Simulation summary

* clean Si(001)-2×1 with rebonded SB steps, reaction Si2H6(g) → Si2H5* + H* (dissociative adsorption) at the two atoms of the upper terrace's last dimer (bare Si and bare Si), 4.73 nm² cell: r2SCAN+rVV10 (remark: the steps were kept buckled, though a level form with spins is lower in some methods) TS distance between the two Si atoms that become bonded 2.91 Å, R(H-Si) in the transition-state geometry, new bond 1.62 Å, TS bond length of the Si–H bond that is cleaved 1.69 Å, lower bound on ν‡ (imaginary mode, absolute value) 106 1/cm